Simulation summary

r²SCAN with spin–orbit coupling predicts that alpha-manganese selenide has a Mn orbital moment for magnetization along [1 1 −1] of 0.013 Bohr magnetons and a Mn orbital moment for magnetization along [1 −1 0] of 0.013 Bohr magnetons.
r2SCAN meta-GGA gives orthorhombic YNa2KSi6O15 [Imma] (at 300 kelvin) a cutoff frequency for 50% of the phonon heat transport in 100 nm grains of 64 cm^-1.
r2SCAN meta-GGA gives cubic Ni4FeHf [F-43m] a ratio of bulk to shear moduli (K/G) of 2.62.
r2SCAN meta-GGA gives cubic AlFe2Si [Fm-3m] a Curie temperature TC of 17 K, a mean-field ordering temperature of 19 K and a ΘCW of 19 K.
r²SCAN with spin–orbit coupling gives orthorhombic CrLi3H2O2 [Cmmm] an anisotropy constant K of 0.060 MJ/m³ and an E_MAE of 0.024 meV per magnetic atom.
r2SCAN meta-GGA predicts that Rh2IrPt [P4/mmm] has a principal component of the electric field gradient at the iridium site of -2.10 ×10²¹ V/m², an asymmetry parameter of the electric field gradient at Ir of 0.00, a modulus of the iridium nuclear quadrupole coupling e²Qq/h of 41.5 MHz, a highest nuclear quadrupole resonance frequency of iridium of 20.7 MHz, a principal component of the electric field gradient at the platinum site of 2.49 ×10²¹ V/m² and an asymmetry parameter of the electric field gradient at Pt of 0.00.
r²SCAN with spin–orbit coupling predicts that monoclinic TiMn2Te4 [C2/m] has an anisotropy constant K of 0.27 MJ/m³, an E_MAE of 0.10 meV per magnetic atom, a μ₀H_K of 1.1 T, a hardness parameter κ of 0.92 and a theoretical limit of the magnetic energy product (BH)_max of 81 kJ/m³.
r2SCAN meta-GGA predicts that hexagonal Os3LuB2 [P6/mmm] has a T_vis of a 10 nm film of 37 %.
r2SCAN meta-GGA predicts that rhombohedral CaMg3C4O12 [R32] (at 300 kelvin) has a phonon thermal conductivity along the a axis of 4.0 W m-1 K-1, a lattice thermal conductivity along the b axis of 4.0 W m-1 K-1 and a κ_lat (c axis) of 5.2 W m-1 K-1.
r²SCAN with spin–orbit coupling gives tetragonal Zn8Co4Sc [I4/mmm] an orbital moment per Sc atom (M ∥ c) of 0.012 Bohr magnetons.
HSE06 with spin–orbit coupling gives rhombohedral Al4CdAs4Se [R3m] an intrinsic σ/τ at 900 K of 1.1e-05 ×10¹⁸ per Ω m s.
r²SCAN+rVV10 with HSE06 band edges predicts that a film of tetragonal AlInAs2 (001) [zincblende (100)] on rhombohedral GeTe (11-20) (remark: this method missed its lab check) has an Ec(film) - Ec(substrate) of -0.12 eV.